Calculated properties

We ran DFT (r2SCAN) on InZn5Ni6 (space group No. 71) and found that its interband part of Im ε(ω) at a photon energy of 0.5 eV is 28, its interband part of Im ε(ω) at a photon energy of 0.75 eV is 25, its interband part of Im ε(ω) at a photon energy of 1 eV is 21, its interband part of Im ε(ω) at a photon energy of 1.25 eV is 21, its interband part of Im ε(ω) at a photon energy of 1.5 eV is 19 and its interband part of Im ε(ω) at a photon energy of 2 eV is 11.